## V2In [I4/mmm], -2% biaxial strain in the (001) plane
HSE06 results
atomic volume: 15 Å³ per atom

## GaBP2 [R3m], (0001) plane strained biaxially by +3%, remaining dimensions unchanged
HSE06 results
calculated Eg: 1.5 eV

## NbCu2 [I4/mmm]
PBEsol results
ρ0λ averaged over transport directions: 5.955 10⁻¹⁶ Ω m²
ab-plane ρ × λ: 5.250 10⁻¹⁶ Ω m²
ρλ along the c-axis: 8.139 10⁻¹⁶ Ω m²
Poisson's ratio (Hill): 0.344
aggregate compressional wave velocity VP: 5.310 km s⁻¹
transverse wave speed cT in a polycrystalline solid: 2.590 km s⁻¹

## Pb2Ge2STe3 [R3m], (0001)-plane biaxial strain: +3.6%
HSE06 results
a-axis length: 4.435 Å
lattice parameter c: 42.57 Å
mass per unit volume: 6.696 g/cm^3
mean NN distance: 2.953 Å
shortest S–neighbor distance in the first coordination shell: 2.869 Å
distance from sulfur to the furthest atom in its first coordination sphere: 3.086 Å

## K6Cu2IBr3 [C2]
PBEsol results
remark: doubtful
mh* (harmonic average over directions): 2.047 mₑ

## Cd2STe [R-3m], at a pressure of 2 GPa
r²SCAN+rVV10 results
mass per unit volume: 6.924 g/cm^3
mean NN distance: 2.799 Å
avg. 1NN shell distance (Cd site): 2.816 Å

## Sn4GeTe5 [I4]
PBEsol results
remark: doubtful: the gap is so narrow that the bands may be inverted
mh* (harmonic average over directions): 0.145 mₑ

## MoNi4 [I4/m]
LDA results
mean density of states in a window of roughly ±0.4 eV centred on EF: 1.081 states/eV per atom

## RbCd4P2As [R-3m], (0001)-plane biaxial strain: +1.5%
r²SCANh results
calculated Eg: 0.6 eV

## Si3C [Pmn21], (100)-plane biaxial strain: -0.5%
r2SCAN results
atomic volume: 15 Å³ per atom

## Sc2SeO [R-3m]
r²SCAN+D3(BJ) results
atomic volume: 15 Å³ per atom

## Ag2PbSiS2Se2 [C2]
PBEsol results
mean bond length between the Si site and its 4 nearest neighbours: 2.215 Å

## TaP [P-62m]
r²SCAN+D3(BJ) results
ΔHf: -0.4 eV per atom

## Mg3ZnSe4 [R-3m]
r2SCAN results
atomic volume: 20 Å³ per atom

## β-Ga2O3 [C2/m], uniaxial [010] strain of -2%
evGW0@r²SCAN results
calculated smallest direct gap: 4.872 eV
measured: unstrained Ga2O3 (β, C2/m): smallest direct gap = 4.9 eV (ARPES)

## Nb6MoPt [Pm-3]
r2SCAN results
ΔHf: -0.2 eV per atom

## Zn4SSe3 [P3m1]
evGW@r²SCAN results
calculated smallest direct gap: 3.090 eV

## Nb3Te [Pm-3n]
LDA results
mean density of states in a window of roughly ±0.4 eV centred on EF: 0.527 states/eV per atom

## PtPd2 [Cmcm], uniaxial [001] strain of -3%
PBEsol results
atomic volume: 15 Å³ per atom

## Sn3Ge2S10 [P-3m1], -1.6% biaxial strain in the (0001) plane
rev-vdW-DF2 results
strain energy Es: 5.153 meV atom⁻¹
average in-plane stress (tensile positive): -2.433 GPa

## In2GaAl2N5 [Cm]
PBEsol results
bulk modulus B: 170 GPa

## NaLi3Te2 [P-4m2]
PBEsol results
bulk modulus B: 25 GPa

## ScFeCo2C [P4/mmm]
SevenNet-l3i5 (machine-learned potential) results
atomic volume: 11 Å³ per atom

## LaHf2Hg3In6 [C2/m]
MACE-MPA-0 (machine-learned potential) results
ΔHf: -0.2 eV per atom